First-principles data

| Compound | Space group | Case | Method | Mean NN distance [Å] | Film thickness (nucleus to nucleus) [Å] | Minimum nearest-neighbour distance [Å] |
|---|---|---|---|---|---|---|
| hexagonal VNi$_{6}$Ge$_{6}$ | No. 191 | (10-11) slab, slab thickness = 11.3 Å | DFT (r2SCAN) | 2.402 | 10.13 | 2.325 |
| tetragonal Y$_{2}$NiIn | No. 123 | (110) slab, slab thickness = 4.8 Å | DFT (r2SCAN) | 2.735 | 2.590 | 2.569 |